Simulation summary

Formula & Symmetry & Theory & Calculated band gap [eV] \\
\hline
Al$_{3}$As$_{2}$Sb & P31m, No. 157 & SOGGA11 & 0.89 \\
Cu$_{2}$Al$_{9}$ & P2$_{1}$/c, No. 14 & PBEsol & 0.00 \\